Computed values

When subsurface H interstitial at the Sc-terminated ScSi(010) surface (axes c < a < b, the most weakly bound atom of an adsorbed layer of 10.3 H atoms/nm² (6 per cell), with the others left on the surface, most stable site 2.15 to 4.3 Å deep) is calculated with BEEF-vdW on rescaled rev-vdW-DF2 geometries (remark: the same calculation in rev-vdW-DF2 missed its lab check on pure metals), the energy relative to the H adatom is -0.07 eV.
We ran rev-vdW-DF2 on interstitial H beneath the TiN(100) surface (H: 1.4 at./nm², strongest-binding site 2.15–4.3 Å deep) (remark: this method missed its lab check on pure metals; reference state: run without spin, though it may be magnetic) and found that its energy relative to the H adatom is 2.03 eV.
We ran RPBE on rescaled rev-vdW-DF2 geometries on subsurface interstitial H under the Ru(10-10) surface (the most weakly bound atom of an adsorbed layer of 10.1 H atoms/nm² (7 per cell), with the others left on the surface, most stable site 2.15 to 4.3 Å deep) (remark: the same calculation in rev-vdW-DF2 missed its lab check on pure metals) and found that its energy relative to the H adatom is 0.74 eV.
We ran BEEF-vdW on rescaled rev-vdW-DF2 geometries on interstitial hydrogen in the subsurface region of stepped Ir(211) (most favorable subsurface site in the top 2.15 Å for the most weakly adsorbed atom at a coverage of 15.1 H atoms per nm² (11 per supercell), the rest left on the surface) (remark: the same calculation in rev-vdW-DF2 missed its lab check on pure metals) and found that its energy relative to the H adatom is 1.24 eV.